Calculated properties

Compound  System  Method  Remark  Activation barrier relative to the adsorbed state [eV]  ΔE‡ relative to the separated reactants [eV]  ΔE$_{rxn}$ (separated reactants → adsorbed products) [eV]  Reaction energy from the separated reactants to the separated products [eV]  Byproduct desorption energy, E$_{des}$ [eV]
bare TiN(100)  reaction C2H5S* + H2 → C2H6S + H* at a full inhibitor layer of diethyl sulfide (bound by Et2S → C2H5S* + C2H5*; 2.2 per nm²), 1.78 nm² cell  r²SCAN+rVV10  this method missed its lab check on layers' densities and losses  0.57  0.43  0.40  1.62  1.22